| crystal | symmetry | case | theory | remark | result |
|---|---|---|---|---|---|
| hexagonal Ru | P6_3/mmc | W_Ru + H_i defect complex, separated by 4.51 Å, 1 host atom adjacent to both, 6 Ru around H, 96-site supercell | PBEsol on rescaled r2SCAN geometries | not checked against measurements | binding energy (positive for attraction) 0.009 eV |
| cubic Cu | Fm-3m | substitutional Mn-Si pair (both on Cu sites), 108 atoms in the defect-free supercell | PBEsol on rescaled r2SCAN geometries | the same calculation in r2SCAN missed its lab check on indium's pairs in Cu and Ag | binding energy (most stable structure identified, positive for attraction and negative for repulsion) 0.048 eV |